r2SCAN+rVV10 predicts that the reaction Al-O + H2 → Al-H + H-O of one molecule with one Al-O bond in LaAlO3 with an amorphous structure (minimum over the sampled bonds of this type) (remark: barely checked against measurements; a learned potential made the glass; probably about 0.2 eV too low, to judge by coupled cluster on molecules; the search is unsure in glasses with a metal; the molecule may have easier ways to react; the attacked bond doesn't fully break) has an ETS (vs. free gas + empty glass) of 0.89 eV. PBE0-D3(BJ) on r2SCAN+rVV10 geometries gives the reaction Si-CH3 + HBr → Si-Br + CH4 of one molecule with one Si-CH3 bond in methylated silica glass (SiCOH) with three Si atoms per methyl group (simulation cell Si30C10O55H30) (one typical bond, r = 1.83 Å, θ(Si–C–X) = 109°/111°/112°, nearest neighbors of attacked Si: 3 O and 1 C, of leaving C: 3 H and 1 Si) (remark: barely checked against measurements; the glass is a bond-switching model; probably about 0.2 eV too low, to judge by coupled cluster on molecules) an ETS (vs. free gas + empty glass) of 1.79 eV and a barrier to reaction from the molecule's energetically most favourable state beside the bond of 2.01 eV. PBE0-D3(BJ) on r2SCAN+rVV10 geometries gives the reaction Si-O + CH3OH → Si-OCH3 + H-O of one molecule with one Si-O bond in a-SiO2 with OH:Si = 1:6 (Si36O75H6 cell) (scissile bond of 1.61 Å chosen to give a low-energy product, attacked Si center 4-fold coordinated by O, departing O 2-fold by Si with a bond angle of 141°) (remark: barely checked against measurements; the glass is a bond-switching model; probably about 0.2 eV too low, to judge by coupled cluster on molecules) an ETS (vs. free gas + empty glass) of 0.63 eV and a barrier to reaction from the molecule's energetically most favourable state beside the bond of 0.86 eV. r2SCAN+rVV10 predicts that the etch step (*Si)SiF3 + Cl(g) → *Si• + SiClF3(g) (Cl• breaking the last Si-Si back bond; once the site has reacted with 2 F2) on Si(111):F with one F per top Si (1.15 nm² slab cell) (remark: this method missed its lab check on barriers; an adsorbed atom starts beneath the surface; semilocal DFT tends to lower or remove radicals' barriers; without the halogen atom's spin-orbit coupling) has a transition-state energy relative to the separated reactants of -0.01 eV.